Calculated properties

| Compound | System | Method | Remark | Result |
|---|---|---|---|---|
| InGaZnO<sub>4</sub> (amorphous, low density, 5.24 g/cm³) | In atom (bonded to 6 O at 2.07 to 2.65 Å), melt-quench model no. 6, without defects | HSE06 on r²SCAN geometries | such values missed their lab check, which had only other elements; a learned potential made the glass | ¹¹⁵In nuclear quadrupole coupling constant (C_Q) 313 MHz |
| amorphous In-Ga-Zn oxide (In:Ga:Zn = 10:1:1) | In atom (neighbours O at 2.06, 2.08, 2.12 and 2.25 Å; H at 1.81 Å; nearest metal In at 3.14 Å; 1.81 Å from the defect) at an O vacancy holding one H (charge -1; as H on metal; the missing O was bonded to 4 In; nearest metals In at 2.2 Å, In at 2.2 Å, In at 2.2 Å, In at 2.3 Å and In at 3.6 Å) | LAK on r²SCAN geometries | such values missed their lab check, which had only other elements; a learned potential made the glass; it may ionize in a larger cell; metals trap two of the electrons, and in HSE06 such forms are almost never as stable as charge +1; the sign means little, as η is near 1 | ¹¹⁵In nuclear quadrupole coupling constant (C_Q) -116 MHz; η (EFG) 0.95 |
| amorphous In-Ga oxide (In:Ga = 3:1) | In atom (bonded to 5 O; 3.92 Å from the defect) at an O vacancy (charge 0; the missing O was bonded to 2 In and 2 Ga; nearest metals Ga at 1.8 Å, In at 1.9 Å, Ga at 2.2 Å, In at 2.7 Å and Ga at 3.3 Å) | HSE06 on r²SCAN geometries | such values missed their lab check, which had only other elements; a learned potential made the glass; it may ionize in a larger cell | ¹¹⁵In nuclear quadrupole coupling constant (C_Q) -217 MHz |
| amorphous In-Ga-Zn oxide (In:Ga:Zn = 5:1:6) | In atom (bonded to 5 O and 1 H; to 6 O without the defect; 2.08 Å from the defect) at an O vacancy holding two H (charge 0; as two H on metals; the missing O was bonded to 3 In; nearest metals In at 2.0 Å, In at 2.4 Å, In at 2.5 Å, In at 2.6 Å and In at 3.1 Å) | LAK on r²SCAN geometries | such values missed their lab check, which had only other elements; a learned potential made the glass; includes a lasting rearrangement of the glass | ¹¹⁵In nuclear quadrupole coupling constant (C_Q) 243 MHz |
| amorphous oxide with a metal composition of In:Ga:Zn = 4:1:1 | In atom (bonded to 5 O; 3.62 Å from the defect) at an O vacancy holding two H (charge 0; as two H on metals; the missing O was bonded to 3 In and 1 Zn; nearest metals In at 2.1 Å, In at 2.1 Å, In at 2.1 Å, In at 3.3 Å and In at 3.8 Å) | HSE06 on r²SCAN geometries | such values missed their lab check, which had only other elements; a learned potential made the glass; includes a lasting rearrangement of the glass | ¹¹⁵In nuclear quadrupole coupling constant (C_Q) 189 MHz |
| amorphous oxide with a metal composition of In:Ga:Zn = 5:1:3 | In atom (bonded to 4 O; to 5 O without the defect; 3.86 Å from the defect) at an O vacancy holding one H (charge -1; as H on metal; the missing O was bonded to 3 In and 1 Zn; nearest metals In at 1.9 Å, Zn at 2.3 Å, In at 2.3 Å, In at 2.5 Å and In at 3.7 Å) | LAK on r²SCAN geometries | such values missed their lab check, which had only other elements; a learned potential made the glass; it may ionize in a larger cell; metals trap two of the electrons, and in HSE06 such forms are almost never as stable as charge +1 | ¹¹⁵In nuclear quadrupole coupling constant (C_Q) 281 MHz |
| amorphous In-Zn oxide (In:Zn = 2:1) | In atom (bonded to 4 O at 2.05 to 2.12 Å), defect-free, quenched sample 1 | LAK on r²SCAN geometries | such values missed their lab check, which had only other elements; a learned potential made the glass | ¹¹⁵In nuclear quadrupole coupling constant (C_Q) 189 MHz |
| amorphous In-Ga-Zn oxide (In:Ga:Zn = 2:3:1) | In atom (bonded to 5 O at 2.13 to 2.19 Å), defect-free, quenched sample 2 | r2SCAN | such values missed their lab check, which had only other elements; a learned potential made the glass | ¹¹⁵In nuclear quadrupole coupling constant (C_Q) 198 MHz; η (EFG) 0.42 |
| a-In-Zn-O (cation ratio In:Zn = 5:1) | In atom (bonded to 6 O at 2.08 to 2.32 Å), melt-quench model no. 2, without defects | r2SCAN | such values missed their lab check, which had only other elements; a learned potential made the glass | ¹¹⁵In nuclear quadrupole coupling constant (C_Q) -211 MHz; η (EFG) 0.78 |
| amorphous oxide with a metal composition of In:Ga:Zn = 3:1:2 | In atom (bonded to 6 O at 1.99 to 2.54 Å), melt-quench model no. 7, without defects | LAK on r²SCAN geometries | such values missed their lab check, which had only other elements; a learned potential made the glass | ¹¹⁵In nuclear quadrupole coupling constant (C_Q) -428 MHz |
| amorphous oxide with a metal composition of In:Ga:Zn = 2:1:1 | In atom (bonded to 4 O; to 5 O without the defect; 3.45 Å from the defect) at an O vacancy holding two H (charge 0; as two H on metals; the missing O was bonded to 2 Ga and 1 Zn; nearest metals Ga at 1.9 Å, Zn at 1.9 Å, Ga at 2.2 Å, Ga at 2.8 Å and In at 3.6 Å) | r2SCAN | such values missed their lab check, which had only other elements; a learned potential made the glass; includes a lasting rearrangement of the glass | ¹¹⁵In nuclear quadrupole coupling constant (C_Q) -220 MHz; η (EFG) 0.09 |
| amorphous oxide with a metal composition of In:Ga:Zn = 4:2:3 | In atom (bonded to 5 O; 3.74 Å from the defect) at an O vacancy holding two H (charge 0; as two H on metals; the missing O was bonded to 3 In; nearest metals In at 1.9 Å, In at 2.2 Å, In at 2.3 Å, Zn at 2.9 Å and Zn at 3.2 Å) | HSE06 on r²SCAN geometries | such values missed their lab check, which had only other elements; a learned potential made the glass | ¹¹⁵In nuclear quadrupole coupling constant (C_Q) 346 MHz |